crystal  system  theory  remark  isotropic ⁶⁹Ga hyperfine coupling a [MHz]  axial ⁶⁹Ga hyperfine coupling b (A∥ = a + 2b) [MHz]
wurtzite GaN  point defect K_Ga, charge +1, spin 3/2, about Cs symmetry, nucleus: Ga with 4 N at 1.93 to 1.95 Å, 1.95 Å from the atom with the most spin, mean of 2 alike  PBEsol on HSE06 geometries  a state with opposed spins is lower; the ground state is unsure; the isotropic part lacks core polarization  -23.0  0.69